At the r2SCAN+rVV10 level, Bi2Nb3Te5 (I-43m) (anion: Te) shows a hydrolysis energy (forming H2Te) of -0.04 eV per H₂O. At the r2SCAN meta-GGA level, SiOSe (P2_1/c) shows a total magnetic moment per atom of 0.00 μB per atom. At the r2SCAN meta-GGA level, TbAlB4 (terbium aluminum boride) (Cmmm) shows a volume of 10.2 A^3/atom. According to r2SCAN meta-GGA, the (001) surface of AgCu2Sc3Se6 (C2/m) has an ionization energy of 4.59 eV. At the r2SCAN meta-GGA level, Nb5C4N (P-6m2) shows a G-modulus of 202 GPa and an elastic modulus of 498 GPa. At the r2SCAN's bands fitted to HSE06's (with spin-orbit coupling) level, ordered Cd0.5Zn0.5Sb (P2_12_12_1) (temperature: 600, bands: hse06, carriers: electrons, doping: 19) shows an E_g of the adopted band structure in HSE06 with spin-orbit interaction of 0.42 eV. At the r2SCAN meta-GGA level, PbGa2Al2O7 (lead gallium aluminum oxide) (C2/c) shows an enthalpy of formation of -2.43 eV/atom. According to DFT (PBEsol), V5C4 (vanadium carbide) (I4/m) has a density ρ of 5.83 g cm⁻³, an energy relative to competing phases of 38 meV/atom and a DOS at E_F of 0.64 per eV per atom.